Calculated properties

rev-vdW-DF2 gives an ordered monolayer of the aminosilane C8H21NSi (O-H* + R-SiMe2(NMe2) → O-SiMe2R* + HNMe2, R = butyl) on (101) face of α-cristobalite (SiO2) bearing 4.9 single silanol groups per square nanometre (molecular coverage 2.45 nm⁻², 2 per periodic cell) (remark: this kind of calculation missed its lab check; such tilts were far too large) an average angle between the molecular tails and the surface normal of 41 °.